Simulation summary

| Formula | Symmetry | System | Functional | Result |
|---|---|---|---|---|
| V2MoB4 | Immm | - | PBEsol | density of states within about 0.2 eV of the Fermi level 0.397 states/eV per atom; shear modulus (Hill average) 233.3 GPa; Young's modulus (Hill average) 558.4 GPa; Poisson's ratio (Hill average) 0.197; longitudinal speed of sound in a polycrystal 9.713 km/s; transverse speed of sound in a polycrystal 5.969 km/s |
| Mg5Cu | P-62m | (10-10) surface, 9.2 Å film | TM | density of states within about 0.2 eV of the Fermi level 0.436 states/eV per atom |
| Ti2Ru(010) slab | Cmcm | film thickness 13.2 Å | HISS | density of states within about 0.2 eV of the Fermi level 0.738 states/eV per atom |
| Sc2SeS(11-20) slab | R3m | film thickness 9.1 Å | WC | density of states within about 0.2 eV of the Fermi level 0.644 states/eV per atom |